DFT results

Formula & Symmetry & Functional & Remark & Bulk over shear modulus & Longitudinal sound speed [km/s] & Transverse sound speed [km/s] & Mean sound speed [km/s] & Debye temperature [K] & Minimum lattice thermal conductivity [W/(m K)] \\
\hline
C$_{15}$H$_9$BrN$_2$O & P-1 & r2SCAN+rVV10 & - & 2.26 & 3.48 & 1.83 & 2.05 & 276 & 0.81 \\
CsMn2P2 & I4/mmm & DFT (r2SCAN) & metallic, and in good metals electrons carry most of the heat & 1.32 & 3.86 & 2.37 & 2.61 & 269 & 0.57 \\
Ba$_4$Bi$_2$O$_9$ & P-1 & DFT (r2SCAN) & - & 2.72 & 3.90 & 1.94 & 2.18 & 249 & 0.64 \\
Cs$_3$Ho$_2$Br$_9$ & R-3c & r2SCAN+rVV10 & - & 2.02 & 2.38 & 1.30 & 1.45 & 131 & 0.26 \\
Ba$_5$In$_2$Sb$_6$ & Pbam & r2SCAN+rVV10 & - & 1.57 & 3.38 & 1.98 & 2.20 & 195 & 0.36 \\
Ti3RhP2 & P-4m2 & DFT (r2SCAN) & metallic, and in good metals electrons carry most of the heat & 2.24 & 7.02 & 3.71 & 4.15 & 509 & 1.4 \\
Lu2Si2O7 & P43212 & DFT (r2SCAN) & - & 2.08 & 6.46 & 3.50 & 3.90 & 512 & 1.5 \\
Zr$_6$RuO & P-1 & DFT (r2SCAN) & metallic, and in good metals electrons carry most of the heat & 1.97 & 5.48 & 3.01 & 3.36 & 373 & 0.89 \\
Zn$_2$V$_2$O$_7$ & P-1 & DFT (r2SCAN) & - & 2.97 & 6.11 & 2.95 & 3.31 & 427 & 1.3 \\
Mg$_2$MnNb$_2$O$_8$ & C2/c & r2SCAN+U & - & 2.24 & 6.98 & 3.69 & 4.12 & 546 & 1.6 \\
Co$_3$PdPt$_4$ & Cmmm & DFT (r2SCAN) & metallic, and in good metals electrons carry most of the heat & 2.26 & 4.63 & 2.44 & 2.73 & 338 & 0.92 \\
C$_5$H$_{10}$Cl$_2$CuN$_4$ & P-1 & r2SCAN+rVV10 & - & 2.22 & 3.44 & 1.83 & 2.04 & 276 & 0.81 \\